Simulation summary

1. the reaction CH3CH(CH3)OH* → CH3CH(CH3)O* + H* on Ru(0001) precovered with 5.9 Cl per nm², 1.02 nm² cell: rev-vdW-DF2 length of the breaking O-H bond in the transition state 1.46 Å, absolute value of the transition-state imaginary frequency, frozen slab 1118 cm-1, total net Bader charge of the adsorbed species in the TS geometry -0.31 e, ZPE(TS) − ZPE(reactant state) -0.21 eV